crystal, space group, functional, result
Ca6Pt5, "Immm, no. 71", r²SCAN, bulk modulus B_0 64 GPa
Zn2AsI, "I-42d, no. 122", HSE06, average volume per atom 28 Å³ per atom